First-principles data

crystal & symmetry & system & functional & remark & substitution energy [eV] \\
\hline
TiPt12Sn3 & P4/mmm & zinc substituting for tin (Zn_Sn) (site 1 of 2), site fraction 1/6 & r2SCAN meta-GGA & - & -0.25 \\
Sr2Pd3AuGa4 & P-4m2 & In substituting for Ga (site 1 of 3), 1 in 16 & HSE06 hybrid DFT & doubtful: it includes the strain energy of another functional's geometry & 0.17 \\
L12 Pt3In & - & iridium substituting for platinum (Ir_Pt), site fraction 1/24 & PET-MAD-S 1.6 (machine-learned potential) & - & 0.89 \\
Y2Al3Si2 & C2/m & Hf substituting for Y, 1 in 8 & HSE06 hybrid DFT & - & 0.69 \\
Y2V2O7 & C2/m & sulfur substituting for oxygen (S_O) (site 3 of 3), site fraction 1/21 & r2SCAN+D3(BJ)-ATM & doubtful: the cells may differ in a second way, such as a distortion that only some of them made, so their differences needn't come from the stated change & 3.03 \\
Cd2GeSiP4 & I-4 & bismuth substituting for cadmium (Bi_Cd) (site 2 of 2), site fraction 1/10 & r2SCAN+D3(BJ)-ATM & - & 2.50 \\
TiMnCu4In2 & P4/mmm & molybdenum substituting for titanium (Mo_Ti), site fraction 1/4 & r2SCAN meta-GGA & - & 1.68 \\
Ba2Ag3GaSn4 & P-4m2 & cadmium substituting for silver (Cd_Ag) (4-fold site), site fraction 1/12 & PET-OMAD-S (machine-learned potential) & - & -0.09 \\
La2Ni2GeSi & P4mm & Cu substituting for Si, 1 in 4 & HSE06 hybrid DFT & - & 1.65 \\
PtAgCu8Al2 & P1 & lithium substituting for silver (Li_Ag), site fraction 1/4 & DFT (PBEsol) & - & -0.50 \\
Pb6SSe2Te3 & P1 & As substituting for Te (site 2 of 3), 1 in 6 & DFT (PBEsol) & doubtful & 1.03 \\
Ga5AlPSb5 & P1 & tin substituting for antimony (Sn_Sb) (site 5 of 5), site fraction 1/10 & DFT (PBEsol) & - & 0.78 \\